DFT results

Within r2SCAN+rVV10 on rev-vdW-DF2 geometries, an ordered monolayer of the aminosilane C10H17NSi (O-H* + R-SiMe2(NMe2) → O-SiMe2R* + HNMe2, R = phenyl) on hydroxylated rutile SnO2(110), with 4.7 terminal OH and 4.7 bridging OH per nm² (3.11 molecules per nm², 2 per cell) (remark: this kind of calculation missed its lab check; sensitive to the slab's thickness; such changes were mostly too negative) is found to have a work function change upon coating (vacuum level shift, no band bending) of -0.32 eV.